DFT results

With evGW@r²SCAN, we obtain for Mg6ZrTe8 [Fm-3m, No. 225] a theoretical minimum direct band gap of 1.332 eV.
Calculations on Al3Ga2N4P [Imm2, No. 44] with HSE yield a ΔEf of -0.86 eV per atom.
Calculations on ordered Rb0.5Li0.5HI2 [I222, No. 23] with HISS yield an average electron effective mass of 0.36 m₀.
With PET-MAD-S 1.6 (machine-learned potential), we obtain for Cs2SrF4 [I4/mmm] (at 4 GPa) a lowest zone-centre optic mode frequency (negative when imaginary) of 47.21 1/cm.
With GGA-PBEsol, we obtain for TaAu [P4/nmm, No. 129] (at the lattice parameters of TaPt) an electronic density of states near the Fermi level (within about 0.2 eV) of 0.915 states/eV per atom and a Fermi-surface average of vF of 3.010 10⁵ m/s.
Calculations on Ti2RhSi2 [P4/mbm, No. 127] with r²SCAN+D3(BJ)-ATM yield a mean atomic volume of 14.4 Å³ per atom.
Calculations on CaIn2S3O [Cm] (on the lattice of CaBi2S3O) with SevenNet-l3i5 (machine-learned potential) yield a lowest zone-centre optic mode frequency (negative when imaginary) of -69.75 1/cm.
With r²SCAN, we obtain for Zr2PdAl3 [R-3m, No. 166] (-1.5% uniaxial deformation along [1-100]) a lowest zone-centre optic mode frequency (negative when imaginary) of 123.5 1/cm.
Calculations on Sr2AlNbO6 [P4/mmm] with r²SCAN (remark: doubtful) yield a directional harmonic mean hole mass ⟨1/mh*⟩⁻¹ of 1.381 m₀.
With r²SCAN, we obtain for BaSrCa2Sb2O [I4mm, No. 107] (-1.2% isotropic strain within the (001) plane) a mean atomic volume of 28.8 Å³ per atom.
Calculations on Rb3TlCl4 [I4/mmm, No. 139] (+1.5% isotropic strain within the (100) plane) with r²SCAN (remark: without LO-TO splitting) yield a highest phonon wavenumber at q = 0 (without LO–TO splitting) of 135 1/cm.
Calculations on W [Pm-3n, No. 223] with PET-OMat-S (machine-learned potential) (remark: without LO-TO splitting) yield a highest phonon wavenumber at q = 0 (without LO–TO splitting) of 236 1/cm.
Calculations on Ge2Si5C [Pmm2] with r²SCAN yield an electronic density of states near the Fermi level (within about 0.2 eV) of 0.021 states/eV per atom.
With HSE, we obtain for In4SiO8 [C2/m, No. 12] a theoretical band gap Eg of 2.76 eV.
Calculations on MnNi2 [Fd-3m, No. 227] with HSE (remark: not the ground state) yield a mean atomic volume of 12.5 Å³ per atom.
Calculations on MgCd2TeSe2 [C2/m, No. 12] with DFT-LDA yield an electronic density of states near the Fermi level (within about 0.4 eV) of 0.239 states/eV per atom.
Calculations on CsLiHfBr4Cl2 [C2, No. 5] with PET-MAD-S 1.6 (machine-learned potential) yield a ΔEf of -2.00 eV per atom.
Calculations on rhombohedral Ca3SiO5 [R3m, No. 160] with GGA-PBEsol (remark: without LO-TO splitting) yield a highest phonon wavenumber at q = 0 (without LO–TO splitting) of 945 1/cm.
With DFT-LDA, we obtain for CuPb2As3 [Cc, No. 9] ((010) biaxial strain, ε∥ = +3%, ε⊥ = 0) an electronic density of states near the Fermi level (within about 0.4 eV) of 0.305 states/eV per atom, a ΔE vs. the undeformed cell of 18.69 meV per atom and a direction-averaged in-plane stress σip (positive for tension) of 3.418 GPa.
With HSE06+BSE, we obtain for rock-salt KF (+1.6% isotropic strain within the (111) plane) a binding energy of the lowest Q = 0 exciton of 1.705 eV, a lowest optically allowed excitonic transition energy of 6.262 eV and a n at 589 nm including e–h interaction of 1.477. As measured, unstrained KF (Fm-3m) has an exciton binding energy of 900 meV (Frenkel exciton) and a refractive index of 1.36 (298 K, visible light).
Calculations on Ta3TiV2C6 [P4mm, No. 99] with PET-OMat-S (machine-learned potential) yield a mean atomic volume of 10.4 Å³ per atom.
With r²SCAN, we obtain for HfSnGe2O8 [P2/m, No. 10] a lowest zone-centre optic mode frequency (negative when imaginary) of 106.0 1/cm, an isotropic average of the lattice thermal conductivity tensor at 300 K of 19.55 W/(m·K) and a mean κ_lat of the monoisotopic crystal at T = 300 K of 19.89 W/(m·K).
With GGA-PBEsol, we obtain for ordered Sn0.5Si0.5SSe [C2, No. 5] (remark: doubtful) an average electron effective mass of 0.31 m₀.
Calculations on YNiSiN [P4/nmm, No. 129] with SevenNet-l3i5 (machine-learned potential) yield a ΔEf of -1.04 eV per atom.